{"compound": "Cl substituting for Ni at the coincidence interface of Si-terminated NiSi2(111) with Ti-terminated TiN(111)", "system": "one solute atom per 0.88 nm², matched at 7:12 surface cells, rotated by 10.9°, TiN strained by -2.8% and -2.8%", "method": "RPBE", "remark": "not checked against measurements; an idealized interface, with no sites tried inside the TiN; the solute relaxes over 1 Å off that site", "E_seg,min (from a substitutional site in bulk NiSi2, negative if bound) [eV]": -2.78}
{"compound": "Cl substituting for Ni at the Σ5 (310)[001] symmetric tilt grain boundary in fluorite NiSi2", "system": "one solute atom per 0.92 nm²", "method": "RPBE", "remark": "not checked against measurements; the solute relaxes over 1 Å off that site", "E_seg,min (from a substitutional site in bulk NiSi2, negative if bound) [eV]": -2.79}